DFT (LDA) predicts that Y2NiPdSi (Cm) (remark: doubtful: it includes the strain energy of another functional's geometry) has an enthalpy of mixing ΔH_mix from the Immm end members Y2Ni2Si and Y2Pd2Si of 2.093 meV atom⁻¹.